| Compound | Space group | Case | Functional | Remark | Result |
|---|---|---|---|---|---|
| hydroxylated α-Al₂O₃(0001) surface bearing 15.3 bridging OH per nm² | - | reaction O-H* + BEt3 → O-BEt2* + C2H6 (first ligand exchange), simulation box cross-sectional area: 1.37 nm2 | rev-vdW-DF2//r²SCAN+rVV10 | not checked against measurements; other bonds change too | reaction energy (from the separated reactants to the separated products) -1.20 eV; reaction energy (from the separated reactants to the adsorbed products, before desorption) -1.46 eV; desorption energy of the gaseous product 0.26 eV |
| antipolar orthorhombic (Pbca) ZrO2 with Zn on 6.25% of the cation sites and Mo on 6.25% of the cation sites | - | stress-free, one quasi-random Zr28Zn2Mo2O64 cell | r²SCAN+rVV10 | not checked against measurements | energy relative to the polar Pca21 phase -4.2 meV per formula unit |
| CH₂CHCH* dissociation into CH₂CH* and CH* on the N/Ti-terminated TiN(100) surface | - | - | optB88-vdW//rev-vdW-DF2 | the same calculation in rev-vdW-DF2 missed its lab check | activation barrier from the adsorbed reactant 1.74 eV |
| Mn4/Rh(111) | - | lowest-energy flat-lying configuration | PBEsol | - | shortest Mn-Mn distance within the cluster 2.68 Å; shortest distance to a surface Rh atom 2.44 Å; net Bader charge on the cluster 1.75 e; net Hirshfeld spin moment on the cluster 0.0 μB; adhesion energy against the free cluster frozen in this shape (positive if bound) 12.18 eV |
| adlayer of vtms on Al/Cu-terminated θ-CuAl2(101) | - | 1.41 nm² cell, vtms: vinyltrimethylsilane, SiC5H12 | rev-vdW-DF2 | not checked against measurements | mean adsorption energy per adsorbate (negative if bound) (0.7 per nm²) -0.89 eV; mean adsorption energy per adsorbate (negative if bound) (1.4 per nm²) -0.86 eV; mean adsorption energy per adsorbate (negative if bound) (2.1 per nm²) -0.89 eV; mean adsorption energy per adsorbate (negative if bound) (2.8 per nm²) -0.86 eV |
| an extra Co atom in densified amorphous SiO2 | - | charge -1, Fermi level at mid-gap, mean over cells' lowest sites | HSE06 on r²SCAN geometries | not checked against measurements; the glass is a bond-switching model | solution energy (against a free Co atom) 1.21 eV |
| lone Ta atom on unsupported monolayer 1H-MoS₂ with one S vacancy on the upper face, under 6% in-plane biaxial tension | - | at its adsorption site for approach from above | r²SCAN+rVV10 | this method missed its lab check | height above the sheet's mid-plane 1.12 Å |
| low-density a-InGaZnO₄ (ρ = 5.53 g/cm³) | - | Ga atom (bonded to 4 O; to 5 O without the defect; 2.46 Å from the defect) at an O vacancy with one H 4.3 Å away (charge +1; as H on metal; the missing O was bonded to 3 Ga and 1 Zn; the metals nearest to the vacant site are Ga at 2.1 Å, Zn at 2.2 Å, Ga at 2.4 Å, Ga at 2.5 Å and Ga at 3.1 Å) | HSE06 on r²SCAN geometries | such values missed their lab check; a learned potential made the glass; the structure isn't a minimum in HSE06 | quadrupole coupling C_Q of ⁷¹Ga 12.9 MHz |
| the gas-phase oxidative addition Rh(Me-amd)(CO)2 + CH3CH2I → Rh(Me-amd)(C2H5)I(CO)2 | - | Me-amd: N,N'-dimethylacetamidinate | ωB97M-V//ωB97X-D3(BJ) | - | Eckart tunneling factor at the highest transition state (100 °C) 1.2; Eckart tunneling factor at the highest transition state (200 °C) 1.1; Eckart tunneling factor at the highest transition state (300 °C) 1.1; Eckart tunneling factor at the highest transition state (400 °C) 1 |
| amorphous SiBCN with 8% H (modelled as Si28B24N54C8H10) | - | one Xe atom, at one cell's lowest site, centred 3 Å from the nearest atom of the undisturbed glass, closest contact Xe to H 3.03 Å | PBE0-D3(BJ) on r²SCAN+rVV10 geometries | not checked against measurements; the glass is a bond-switching model | solution energy (from the free gas, negative if bound) -0.34 eV |
| amorphous phase of In-Ga-Zn-O with 1:2:1 cation stoichiometry | - | O atom (bonded to 1 In, 1 Ga and 1 Zn; 3.20 Å from the defect) at interstitial H (charge -1; as a hydroxyl; nearest metals Zn at 2.2 Å, Ga at 2.2 Å, In at 2.7 Å, Zn at 2.8 Å and Ga at 3.1 Å) | LAK on r²SCAN geometries | such values missed their lab check; a learned potential made the glass; metals trap two of the electrons, and in HSE06 such forms are almost never as stable as charge +1 | quadrupole coupling C_Q of ¹⁷O 4.60 MHz |
| orthorhombic ordered Mg₀.₅Zn₀.₅O | Pmc2₁ | palladium replacing zinc (Pd_{Zn}), ordered phase of the alloy | HSE06 | - | highest stable charge 2 e; lowest stable charge -1 e |
| ordered Hf₀.₅Zr₀.₅O₂ | Pc | pair made of carbon replacing oxygen and tantalum replacing hafnium (C_{O}–Ta_{Hf}), +3 charge state, polar o-phase, Hf and Zr ordered on alternate (001) planes, O site with O–Hf = 2.04–2.13 Å (×2) and O–Zr = 2.17 Å (×1) | r²SCAN | - | Bader charge of O (one atom 1.6 Å from the defect's centre) -1.16 e; Bader charge of O (one atom 1.8 Å from the defect's centre) -1.21 e; Bader charge of O (one atom 2.3 Å from the defect's centre) -1.31 e; Bader charge of O (one atom 2.5 Å from the defect's centre) -1.32 e; Bader charge of Hf (one atom 2.9 Å from the defect's centre) 2.59 e; Bader charge of Zr (one atom 3.0 Å from the defect's centre) 2.65 e |
| pristine (101̄0) face of AlN | - | ordered monolayer of the phosphonic acid C11H25O4P (R-PO(OH)2 → RPO3H* + H*, R = 11-hydroxyundecyl, H* on a surface anion) | optB88-vdW on rev-vdW-DF2 geometries | this kind of calculation missed its lab check; at one density or more, protons moved, so the layer isn't quite the equation's product; at one density or more, the molecules pull a cation off the surface, and may etch it | packing density with the lowest energy per molecule (out of 2.59, 3.24 and 4.32) 3.24 molecules/nm² |
| gas-phase reaction CoH(PF3)4 → CoH(PF3)3 + PF3 | - | - | a collision-limit estimate on r²SCAN-D4//PBE0-D3(BJ) with Lindemann falloff | not checked against measurements | log10 of an upper bound on the rate constant in s⁻¹ (300 °C, in 100 Pa of N2) 0.6 |
| otherwise clean InN(112̄0) surface | - | reaction H2(g) + Cl* → H* + HCl(g) (exchange with a surface group; the molecule's H atom bonds to the surface group's Cl atom, and the rest of the molecule stays on the surface) at a surface In atom, neighbouring N site occupied by H, cell area 1.40 nm² | r²SCAN+rVV10 | the saddle covers only part of the step | Bader charge of the reacting In atom at the transition state 1.53 e; Bader charge of the reacting Cl atom at the transition state -0.67 e |
| indium gallium oxide (amorphous, 1 In per 1 Ga) | - | O atom (bonded to 1 In and 2 Ga at 1.86 to 2.20 Å), sample 8, generated by quenching, no defect introduced | LAK on r²SCAN geometries | such values missed their lab check; a learned potential made the glass | quadrupole coupling C_Q of ¹⁷O 4.17 MHz |
| wurtzite GaN | P63mc | F on N's site next to In on Ga's site, charge +1, spin 1/2, about Cs symmetry, nucleus: Ga with 4 N at 1.93 to 1.97 Å, 5.52 Å from the atom with the most spin, mean of 2 alike | HSE06 | this charge is never the stable one | quadrupole coupling eQVzz/h of ⁶⁹Ga 8.59 MHz; field-gradient asymmetry η 0.79; net spin on the atom (in its Voronoi cell) 0.003 electrons; net s spin on the atom (in its PAW sphere) 0.001 electrons; net p spin on the atom (in its PAW sphere) 0.001 electrons |
| α-cristobalite SiO₂(101) surface with 4.9 single silanol groups per nm² | - | band of the bend of OH bonded to Al and Si (one mode per cell) at the reacting site before the step Al-O-H* + Hf(NMe2)4 → Al-O-Hf(NMe2)3* + HNMe2 (earlier: AlMe3 monomer binds at O-H and loses Me as CH4, then H2O replaces the grafted group's Me with OH, releasing CH4 (twice)), computational cell 1.6 nm² in area | r²SCAN+rVV10 | not checked against measurements | infrared intensity (per cell, field normal to the surface) 210 km/mol |
| alpha-germanium | - | pair made of a lattice vacancy and an interstitial fluorine atom (V_{Ge}–Fᵢ), at the measured lattice, charge -3, atom: Ge with 1 F at 1.79 Å and 3 Ge at 2.42 to 2.43 Å, 1.8 Å from the defect | r²SCAN ΔSCF | such values missed their lab check; one k-point can split like atoms by about 0.3 eV | core-level Ge 2p binding-energy shift (relative to the perfect crystal) 0.04 eV; initial-state part of the Ge 2p shift (relative to the perfect crystal) -0.21 eV; final-state (screening) part of the Ge 2p shift (relative to the perfect crystal) 0.25 eV |
| bare tetragonal SrTiO3(001), TiO2-ended | - | ordered monolayer of the sulfonic acid C18H38O3S (R-SO3H → RSO3* + H*, R = octadecyl, H* on a surface anion), 4.95 molecules per nm², 3 per cell | rev-vdW-DF2 | not checked against measurements | reaction energy per molecule (from the uncoated surface and the gas, negative if favourable) -3.52 eV; reaction energy per area (from the uncoated surface and the gas, negative if favourable) -17.4 eV/nm² |
| N_O near the SiO₂/Al₀.₂₅Ga₀.₇₅N heterointerface on the polar faces | - | interface 2, Al₀.₂₅Ga₀.₇₅N (0001̄) (N face)/amorphous SiO₂, d = 5.5 Å into the SiO₂, site bonded to 2 Si atoms | HSE06 | one site in one model; its depth differs with its charge | net spin moment (charge state -1) 0.00 μB; length of the N atom's shortest bond, to Si (charge state -1) 1.686 Å; intrinsic atomic orbital (IAO) charge of the N atom (charge state -1) -1.15 e |
| stibnite Sb2S3 | Pnma | Bi on S's site, on the 4c site with 3 Sb neighbours at a mean 2.75 Å | r²SCAN+rVV10 with HSE06 band edges | spin-orbit coupling matters here, and is left out; a charge may not be stable; an unsure finite-size correction; this method missed its lab check | transition level above valence band (+7/+5) 0.07 eV; transition level below conduction band (+7/+5) 1.76 eV |
| bare anatase TiO2(101) | - | C atom (in C6H14N; bonded to 3 H and C; one of 4 alike) of the adsorbed product of the step SiH3* → SiH2* + H* (earlier: SiH3(NiPr2) dissociates at its bond to NiPr2), coverage 0.86 per nm² | HSE06 ΔSCF on r²SCAN+rVV10 geometries | its lab check passed, but had no case like this; the product may have lower forms | core-level C 1s binding energy (from the vacuum level of the adsorbate-free surface, calibrated to one measured line) 289.63 eV |